r2SCAN meta-GGA run on zinc-blende GaAs, substitutional Mo on the Ga site (remark: this charge state isn't settled) finished: molybdenum Bader net charge at a total defect charge of 0 = 0.86 e
CCSD(T)//ωB97X-D3(BJ) run on gas-phase dissociative ionization e⁻ + SiMeI → SiI⁺ + CH3 + 2 e⁻ (remark: not checked against measurements) finished: 0 K thermochemical threshold energy = 10.17 eV
PBEsol+SOC + Landauer transport run on molybdenum–iridium interface formed by joining the bcc Mo(110) and fcc Ir(111) surfaces, from bottom to top, interface supercell of 11:12 surface cells, strain no more than 1.8%, close-packed rows 13° off those of the crystal before (remark: the same calculation in r2SCAN missed its lab check; an idealized interface) finished: resistance-area product = 0.961 fΩ m², average reflection probability R for electrons incident from the lower Mo side = 49.2 %, average reflection probability R for electrons incident from the upper Ir side = 66.7 %, Landauer conductance per unit area = 0.6027 ×10¹⁵ S/m²
PBE0-D3(BJ)//ωB97X-D3(BJ) run on gas-phase ion-pair formation e⁻ + CuF(vtms) → Cu(vtms)⁺ (rearranged) + F⁻ + e⁻, vtms: vinyltrimethylsilane (remark: not checked against measurements) finished: 0 K thermochemical threshold energy = 7.79 eV
PBEsol ΔSCF on HSE06 geometries run on nitrided SiO2 on Si(001), N atom (bonded to 3 Si at 1.71 to 1.83 Å; 3.4 Å from the defect's centre; 0.4 Å into the amorphous SiO2 from the interface) at a Si dangling bond (backed by three Si) (charge -1; 1.0 Å into the Si from the interface) in a stack (remark: atoms' shifts narrowly missed their lab check; one small model of the interface) finished: N 1s BE (vs. Si VBM, calibrated to one measured peak) = 397.45 eV
r2SCAN meta-GGA run on amorphous Ga-Zn-O with Ga:Zn = 5:1, O atom (neighbours Ga at 1.78 Å (which has 4 O), Ga at 1.79 Å (5 O); 2.93 Å from the defect) at an O vacancy (charge 0; the missing O was bonded to 3 Ga; nearest metals Ga at 1.4 Å, Ga at 1.5 Å, Ga at 2.1 Å, Ga at 3.2 Å and Ga at 3.3 Å) (remark: not checked against measurements; a learned potential made the glass; with the core hole its sign may differ) finished: O 1s binding energy shift in the initial-state approximation, relative to the O mean in the pristine film = -1.33 eV, initial-state oxygen 1s core-electron binding energy minus that of the same atom without the defect = -1.37 eV
rev-vdW-DF2 run on RuCl4 adsorbed on Al-terminated RuAl(100) finished: smallest bond length between Ru of the adsorbate and Al of the surface = 2.82 Å, smallest bond length between Cl of the adsorbate and Al of the surface = 2.28 Å, intra-adsorbate Ru–Cl bond length = 2.40 Å
rev-vdW-DF2 run on Mo3Si (space group Pm-3n, no. 223), (211) face, outer planes as cut: Mo2/Mo2Si2/Mo2/Mo2 at depths of 0.0/0.5/1.0/2.0 Å (remark: not checked against measurements) finished: surface energy σ = 2.93 J/m2
ωB97X-D3(BJ) run on gaseous SiCl3OCHO finished: molecular dipole moment = 1.66 D
r2SCAN meta-GGA run on Hf0.5Zr0.5O2 (polar orthorhombic Pca2₁) doped with Sr on 3.12% of the cation sublattice and charge-balanced by vacancies on 1.56% of O sites, (111) film, -3% epitaxial strain, one Zr16Hf15SrO63 SQS supercell (remark: not checked against measurements) finished: direction-averaged clamped-strain static permittivity = 23.0, out-of-plane static dielectric constant at fixed strain = 25.3, tr(ε∞)/3 = 4.84, static dielectric constant along the long a axis at fixed strain = 19.4, static relative permittivity εr along the b axis at constant strain = 23.2, low-frequency dielectric constant along [001], the polar axis, at constant strain = 26.5
RPBE on rescaled rev-vdW-DF2 geometries run on Mo in place of one Si atom 0.6 Å below the Ni-terminated δ-Ni2Si(100) surface, axes b < a < c (remark: the same calculation in rev-vdW-DF2 missed its lab check on pure metals; the clean slab may be magnetic) finished: E_sub (Mo replacing Si, solid Mo and Si as references) = 2.50 eV
r2SCAN meta-GGA run on hexagonal La2O3 (space group P-3m1), Mn on La's site, net spin 3 μB at charge +1 and 4 μB at charge 0, in a metastable form at charge +1 (remark: one charge is never the lowest (negative U); may be a broken-symmetry spin state; from an extrapolated curve; such values missed their lab check) finished: relaxation energy in charge state +1, from the equilibrium geometry of charge state 0 = 1.80 eV
optB86b-vdW run on a bilayer of MoSSe (S-Mo-Se from the bottom) sliding from AbA BcB to AbA CaC stacking, sites lettered from the bottom, anions in capitals (remark: not checked against measurements) finished: a (fixed at the monolayer value) = 3.225 Å, change in the potential step ΔV = V(vacuum above) − V(vacuum below) = 116.5 mV, 2D ferroelectric polarization (half the magnitude of the out-of-plane dipole change per area on switching) = 0.516 pC/m
detailed balance with unit sticking on rev-vdW-DF2 run on cyclo[CH2CH2CH2CHCH] adsorbed on Si-terminated TiSi(210) (axes b < c < a) (remark: this method missed its lab check on binding energies) finished: desorption rate constant at 200 °C, log10(k/s⁻¹) = 8.4, desorption rate constant at 300 °C, log10(k/s⁻¹) = 9.9, desorption rate constant at 400 °C, log10(k/s⁻¹) = 10.8
r²SCAN-D4//ωB97X-D3(BJ) run on the gas-phase dissociative electron attachment e⁻ + AlCl2(OMe) → AlCl(OMe)⁻ + Cl (remark: not checked against measurements) finished: 0 K thermochemical threshold energy = 3.20 eV
r2SCAN meta-GGA run on Mg at the Σ5 (210)[001] symmetric tilt grain boundary in fcc Ir, substituting for Ir 2.8 Å from the boundary plane, one solute atom per 0.83 nm² (remark: this method missed its lab check) finished: segregation energy relative to a substitutional site in bulk Ir (negative = favorable segregation) = -0.14 eV
r²SCAN on HSE06 geometries run on β-Si3N4, substitutional S on the N site, charge -2, spin 1/2, on the N site with 3 Si at a mean 1.74 Å, about C1 symmetry, nucleus: Si with 4 N at 1.70 to 1.75 Å, 5.49 Å from the atom with the most spin (remark: this charge is never the stable one) finished: integrated spin magnetization in the atom's Voronoi volume = 0.006 electrons
transition-state theory on RPBE//r²SCAN+rVV10 run on clean Al0.5Ga0.5As(110) surface, reaction PH3(g) → PH2* + H* (dissociative adsorption; PH2 goes to the Ga atom and H to the As atom) at two bonded surface atoms (bare Ga and bare As), A = 1.36 nm² per surface cell (remark: r2SCAN+rVV10 missed its lab check on barriers; one random arrangement of the alloy) finished: log rate (base 10, s⁻¹ per free site) with the gas at 1 Torr as the initial state, at 400 °C = -6.3, log rate (base 10, s⁻¹ per free site) with the gas at 1 Torr as the initial state, at 550 °C = -4.7, log rate (base 10, s⁻¹ per free site) with the gas at 1 Torr as the initial state, at 700 °C = -3.5
rev-vdW-DF2 run on reaction 103/5 Mo(s) + Mo(PF3)6(g) → 6 Mo3P(s) + 18/5 MoF5(s) (remark: this method missed its lab check, putting depositions too far uphill) finished: reaction energy from total electronic energies = -4.16 eV, reaction free energy ΔG(T = 200 °C, pi = 1 bar for each gas) = -3.48 eV, reaction free energy ΔG(T = 300 °C, pi = 1 bar for each gas) = -3.32 eV, reaction free energy ΔG(T = 400 °C, pi = 1 bar for each gas) = -3.17 eV
PBEsol + Boltzmann transport with a constant mean free path run on 1H-CaAlSi, at the r2SCAN equilibrium geometry (remark: the same calculation in r2SCAN missed its lab check; the mean Hall coefficient's sign depends on the scattering that is assumed) finished: ordinary Hall effect (OHE) coefficient in a weak a-axis magnetic field at 295 K (negative for electrons) = -1.02 ×10⁻¹⁰ m³/C, ordinary weak-field Hall coefficient at 295 K with the field along the c axis (negative for electron-like carriers) = -1.35 ×10⁻¹⁰ m³/C, ordinary ⟨RH⟩ (295 K, B → 0, orientation average) = -1.13 ×10⁻¹⁰ m³/C
HISS run on Ga vacancy near the interface of Al2O3 on GaN(0001), in GaN, 6.1 Å from interface 1 (GaN (0001), Ga face, against Al2O3), 4 N neighbours (remark: one site in one model; the same calculation in HSE06 missed its lab check) finished: (0/-1) charge transition level above the VBM of GaN = 1.67 eV, (-1/-2) charge transition level above the VBM of GaN = 2.28 eV, (-2/-3) charge transition level above the VBM of GaN = 2.69 eV
r²SCAN+rVV10 run on Co_4 on clean MgO(100), minimum-energy surface-parallel geometry (remark: the flat form isn't level) finished: shortest intracluster Co–Co distance = 2.23 Å, nearest-neighbor distance to a surface O atom = 2.01 Å, Q_Bader of the cluster = -0.25 e, μ_spin(cluster), Hirshfeld = 9.6 Bohr magnetons, adhesion energy relative to the free cluster frozen in its supported geometry (positive = bound) = 3.03 eV
rev-vdW-DF2 run on the reaction CH3CNHCH* → CH3CNHC* + H* on Rh(111) (remark: not checked against measurements) finished: surface reaction energy ΔE, each adsorbate in its own cell = 0.16 eV
r²SCAN+rVV10 run on erbium-doped tetragonal HfO2 (space group P42/nmc) with Er on 6.25% of its cation sites and compensating vacancies on 1.56% of its O sites, coherent with the (111) plane of the polar phase at 0% biaxial strain, in its own most stable orientation, one SQS supercell (Hf30Er2O63) (remark: the tetragonal cell is distorted, and is tetragonal only on average) finished: mean Z* of Er = 3.96 e, mean Z* of Hf = 5.21 e, mean Z* of O = -2.61 e
transition-state theory on RPBE//r²SCAN+rVV10 run on adsorbate-free wurtzite ZnO(10-10), etch step *OH + *OH → *O + H2O(g) (H2O forming from OH and a neighbouring OH; once the site has reacted with 2 HCl), surface area of 1.34 nm² per cell (remark: not checked against measurements; the initial surface may have a lower form; the products lie above the transition state) finished: log10(k/s⁻¹) for barrier crossing at 25 °C = -13.8, log10(k/s⁻¹) for barrier crossing at 250 °C = -2.1, log10(k/s⁻¹) for barrier crossing at 600 °C = 4.1
HSE06 hybrid DFT run on zinc-blende BN, O-C pair (O_N–C_N), most stable geometry for each charge state (remark: not checked against measurements) finished: (+/0) CTL above the VBM = 0.27 eV, rate of change with pressure of ET − EV for the (+1/0) level = -2 meV/GPa, pressure coefficient of the (+1/0) transition level relative to the conduction band, as depth below the CBM = 5 meV/GPa
B3LYP-D4/C-PCM run on the first intermediate in the aqueous cleavage of the Si-O bond of SiF3-OSi(OH)F2 (a cluster model of SiO2) by HF, 3 further explicit waters, etchant at 1 mol/L, associative path; at this point: adduct finished: r(Si–O_leaving) = 1.657 Å
RPBE on rev-vdW-DF2 geometries run on one Zn atom on a free-standing trigonal-prismatic (1H) NbS2 monolayer lacking one S atom in the upper face and the S atom directly beneath it (remark: the same calculation in r2SCAN+rVV10 missed its lab check) finished: adsorption energy at the most stable site, relative to the isolated atom (positive = bound) = 1.08 eV, saddle-point energy for passing through, measured from the free-atom limit = 0.95 eV, most favourable site energy, adatom on the perfect sheet taken as zero = -0.47 eV, saddle-point energy for permeation through the sheet, relative to an adatom on the pristine sheet = 1.57 eV
HSE06 hybrid DFT run on Si on C's site near the interface of SiO2 on the polar faces of 4H-SiC, 3.8 Å into the 4H-SiC from interface 1, the Si face, (0001), of 4H-SiC against SiO2, at a site bonded to 4 Si (remark: one site in one model; one charge is only metastable; this method missed its lab check) finished: defect level (+2/+1) above EV of 4H-SiC = -0.28 eV, energy of the 4H-SiC CBM above the +2/+1 transition level = 3.42 eV, (+2/+1) charge transition level above the VBM of amorphous SiO2 = 1.84 eV, (+2/+1) charge transition level below the CBM of amorphous SiO2 = 5.63 eV
TASK run on N on O's site with added F near the interface of amorphous Al2O3 on amorphous InGaZnO4, 6.5 Å into the amorphous InGaZnO4 from interface 1 (remark: one site in one model; a metastable level in HSE06; the glass itself may hold the carrier; includes a wider rearrangement of the stack; the same calculation in HSE06 missed its lab check) finished: (0/-1) charge transition level above the VBM of amorphous InGaZnO4 = 1.63 eV
harmonic transition-state theory on r²SCAN+rVV10//rev-vdW-DF2 run on reaction Pt(CH3C(O)CHC(CH2)O)* → Pt* + CH3C(O)CHC(CH2)O* on Si-terminated PtSi(011) (axes b < a < c) (remark: the same calculation in rev-vdW-DF2 missed its lab check on barriers) finished: log10 of the rate constant of the forward reaction in s⁻¹ at 200 °C = 9.0, log10 of the rate constant of the forward reaction in s⁻¹ at 300 °C = 9.6, log10 of the rate constant of the forward reaction in s⁻¹ at 400 °C = 10.0, lg(k_rev/s⁻¹) at 300 °C, site-normalised, unit coverages = 8.9
RPBE on rescaled r²SCAN geometries run on RhAl (space group Pm-3m, no. 221), freestanding 1.05 nm thick membrane with (110) surface orientation, made, 5 atomic layers thick, top surface covered by an ordered fluorine overlayer at 8 atoms nm⁻², T = 300 K, current ∥ [001] (remark: not checked against measurements) finished: ballistic electrical conductance per unit transverse length = 7.95 G₀/nm, ballistic conductance per unit area = 0.577 ×10¹⁵ S/m², ballistic conductance per area normalized to the bulk value = 1.20, electrical conductivity normalized to the bulk value for the same constant relaxation time = 0.829, ballistic conductance ratio G/G_clean (same crystallographic direction) = 0.882